DFT results

Formula, Symmetry, System, Functional, Remark, Result
amorphous SiO2 with 1.4 free OH per nm², -, "top Si atom (originally bonded to 4 O) carrying 2 OiPr (the surface has 2 H on its O atoms), 1.45 nm² cell", r2SCAN+rVV10, "a state may be metastable; another Si also takes a fifth neighbour, which the equation doesn't show; one patch of a glass that a learned potential made; the site is in a strained three-membered ring; the surface is metastable, as it has a lower form", Bader charge q of the silicon atom 3.34 e; total Bader charge of the ligands -1.63 e; outward atomic displacement of Si 0.97 Å; bond length from the Si atom to its nearest bonded surface atom 1.63 Å; number of bonds still linking the Si atom to the surface 1
orthorhombic antimony(III) selenide, Pnma, Siᵢ, r2SCAN+rVV10, -, silicon Bader net charge at a total defect charge of +4 2.22 e; silicon Bader net charge at a total defect charge of +2 1.64 e; silicon Bader net charge at a total defect charge of 0 0.99 e
rhombohedral barium titanium oxide, -, Si_Ti, DFT (r2SCAN), -, silicon Bader net charge at a total defect charge of 0 3.27 e